Computed values

[RPBE on r2SCAN geometries] an extra Sn atom in amorphous Ru50Ta50, relaxed from the largest voids, mean over sites (remark: not checked against measurements; a learned potential made the glass; other atoms move most in some hops; some hops end in hardly any well): E_sol at the TS of the minimum-barrier hop (vs. bulk Sn) = 2.09 eV
[r2SCAN+rVV10] amorphous WO₃ with 4.1 OH/nm² (model of the native oxide on W), reaction AcOH → OAc* + H* (by O-H scission; AcOH = acetic acid), 1.46 nm² surface unit cell (remark: not checked against measurements; one patch of a glass that a learned potential made): reaction energy from the separated reactants to the adsorbed products = -0.91 eV
[DD-r2SCAN] bixbyite indium oxide (No. 206), Al at the In position (Al_In), In sublattice position coordinated by 6 O atoms, mean separation 2.19 Å, total spin magnetization 1 μB (charge state +1), 0 μB (charge state 0), metastable state of the 0 defect (remark: from an extrapolated curve; such barriers missed their lab check, and real ones can be far lower): Marcus activation energy for electron capture by the defect in charge state +1 = 0.24 eV
[r2SCAN meta-GGA] amorphous In-Ga-Zn-O (In:Ga:Zn = 3:1:1), H on metal at interstitial H (charge -1) (remark: such values missed their lab check, which had only other elements; a learned potential made the glass; most sites include a lasting rearrangement of the glass; most sites probably have a lower form): ²H nuclear quadrupole coupling constant C_Q (mean absolute value, 16 sites) = 0.054 MHz, lower end of the range of ²H C_Q magnitudes at 16 sites = 0.033 MHz, largest ²H NMR quadrupolar coupling magnitude C_Q in a set of 16 sites = 0.103 MHz, 1σ scatter of absolute ²H C_Q values over 16 sites = 0.019 MHz, size of the quadrupole coupling C_Q of ²H (mean over the 7 sites where it's bonded to 2 In) = 0.046 MHz, size of the quadrupole coupling C_Q of ²H (mean over the 3 sites where it's bonded to 1 In and 1 Ga) = 0.073 MHz
[harmonic transition-state theory on rev-vdW-DF2] splitting of chemisorbed SiCl₃F into adsorbed SiCl₃ and a fluorine adatom on Si-terminated Mo₅Si₃(110) (remark: this method missed its lab check on barriers): lg(k_fwd/s⁻¹) at 200 °C = 3.2, lg(k_fwd/s⁻¹) at 300 °C = 4.8, lg(k_fwd/s⁻¹) at 400 °C = 5.8, log10 of the reverse rate constant in s⁻¹ at 300 °C, per site at unit coverages = -0.9, base-10 logarithm of the reactive sticking coefficient at 300 °C = -8.4
[r2SCAN on HSE06 geometries] 4H-SiC (P63mc), Mg on Si's site, 4H polytype, charge -1, spin 1/2, on the quasi-cubic site of Si, about Cs symmetry, nucleus: Si with 4 C at 1.86 to 1.89 Å, 1.86 Å from the atom with the most spin: Voronoi spin population of the atom = 0.002 electrons
[r2SCAN + Boltzmann transport with a constant mean free path] orthorhombic Y₃Zn₁₁ (No. 71), r²SCAN geometry, a < b < c setting (remark: this method missed its lab check; a component's sign depends on the scattering that is assumed): normal Hall coefficient at 295 K (low field along a, negative for n-type conduction) = 4.12 ×10⁻¹⁰ m³/C, initial slope dρ_H/dB of the ordinary Hall resistivity for B ∥ b at 295 K (negative if electron-like) = 0.135 ×10⁻¹⁰ m³/C, low-field ordinary R_H (295 K, H ∥ c) = 0.779 ×10⁻¹⁰ m³/C, orientationally averaged weak-field ordinary Hall coefficient at 295 K = 1.68 ×10⁻¹⁰ m³/C
[r2SCAN meta-GGA] hexagonal HfIrSn (No. 189), r2SCAN lattice parameters and atomic positions: average Fermi velocity = 6.60 ×10⁵ m/s
[transition-state theory on rev-vdW-DF2//r2SCAN+rVV10 (no better than guessing on published processes)] pair of bare Cu(111) and, as its reference, amorphous HfO₂ with 6.7 OH/nm², initial uptake of MoO2Cl2 after the inhibitor butanethiol (100 Pa; a layer with a one-molecule gap in each cell wherever it stays), P_prec = 10 Pa (remark: this method missed its lab check on sticking probabilities; first steps on ideal surfaces, not a film's selectivity; one patch of a glass that a learned potential made; the limits are for a further step that takes 1 s or no time; this approach missed its lab check on selectivity): lower bound on the base-10 logarithm of the uptake rate on Cu(111) relative to HfO₂ at 250 °C = -11.1, upper limit of log10(R_Cu(111)/R_HfO₂) for uptake at 250 °C = -0.5
[PBEsol ΔSCF on HSE06 geometries] SiO₂/Si₀.₇₅Ge₀.₂₅(110) strained to Si, Si atom (bonded to 1 Si at 2.33 Å and 3 Ge at 2.38 Å; 8.7 Å into the Si0.75Ge0.25 from the interface) in a stack (remark: atoms' shifts narrowly missed their lab check; one small model of the interface; the frozen core made Si's shifts 12% too large in test molecules): Si 2p core-level shift with respect to the mean binding energy in the Si₀.₇₅Ge₀.₂₅ interior = 0.02 eV, initial-state shift ΔE_B of the Si 2p level relative to its mean in the interior of the Si₀.₇₅Ge₀.₂₅ = 0.07 eV, total minus initial-state Si 2p core-level shift (both relative to the mean line inside the Si₀.₇₅Ge₀.₂₅) = -0.05 eV
[ωB97X-D3(BJ)] gaseous NbBr2⁻, quintet, anion of: niobium dibromide (remark: a ground state's spin is unsure): central atom–ligand distance d(Nb–Br) = 2.581 Å, Br–Nb–Br angle = 179 deg
[ωB97X-D3(BJ)] reactant complex of the gas-phase reaction Mo(MeCp)(CO)(NO) + B(OH)(OSiH3)2 → MoH(OB(OSiH3)2)(MeCp)(CO)(NO), singlet; second reactant: a molecular model of boron's hydroxyl; surface modeled: silica: entropy minus the summed entropies of the isolated reactants, all at 1 bar and 298 K = -202.9 J/(mol K), length of the additional Mo-Si bond between the two reactants = 2.54 Å, Mo–Si Mayer BO (additional inter-reactant bond) = 0.77, length of the additional Mo-H bond between the two reactants = 1.70 Å, Mo–H Mayer BO (additional inter-reactant bond) = 0.56, length of the additional C-Si bond between the two reactants = 2.70 Å
[r2SCAN+rVV10] NH₃ on the mono-H-terminated diamond(100)-(2×1) surface, one H per dimer atom, adsorbed as the whole molecule, 0.99 per square nanometre: surface deformation energy = 0.00 eV, adsorbate distortion energy = 0.00 eV, interaction term of the adsorption energy, with adsorbate and surface in their deformed geometries = -0.14 eV, adsorption energy contribution from nonlocal vdW correlation = -0.08 eV, zero-point energy change upon adsorption (ΔZPE) = 0.03 eV, highest harmonic wavenumber of the adsorbate = 3584 cm^-1
[HSE06 on r2SCAN geometries] amorphous Ga₂O₃, Ga atom (bonded to 4 O; 3.80 Å from the defect) at an O vacancy (charge 0; the missing O was bonded to 2 Ga; nearest metals Ga at 1.3 Å, Ga at 1.6 Å, Ga at 3.0 Å, Ga at 3.5 Å and Ga at 3.7 Å) (remark: such values missed their lab check; a learned potential made the glass; includes a lasting rearrangement of the glass; the sign means little, as η is near 1): C_Q (e²qQ/h) of ⁷¹Ga = -20.9 MHz
[PBE0-D3(BJ) on r2SCAN+rVV10 geometries] hydrogenated amorphous silicon carbon nitride (SiCN:H) with 39 at.% H (model composition Si₃₆N₂₂C₂₈H₅₄), reaction Si-CH3 + NH3 → Si-NH2 + CH4 of one molecule with one Si-CH3 bond, one site picked for a low-lying TS, d(Si–C) = 1.87 Å, attacked Si bound to 2 N + 2 C, leaving C to 3 H + 1 Si, ∠Si–C–X = 109°, 110°, 114° (remark: the glass is a bond-switching model): computed E_g(Γ) before the molecule arrives = 5.39 eV, computed Γ-point band gap of the supercell in the pre-reaction complex = 5.42 eV, computed Γ-point band gap of the cell at the transition state = 5.05 eV, computed E_g(Γ) of the product cell = 5.38 eV
[B3LYP-D4/C-PCM] first TS in the Si-N bond-breaking reaction of OH⁻(aq) with the SiCN model cluster Si(CH₂SiH₃)(OH)₂-NHSiH₃, 3 further explicit waters, etchant at 1 mol/L, associative path; at this point: Si-O forms: d(Si–N) for the bond to the leaving group = 1.725 Å, magnitude of the unstable-mode frequency = 151 cm^-1, internuclear distance of the nascent Si–O bond = 2.430 Å, angle between the forming bond and the leaving-group bond = 80 deg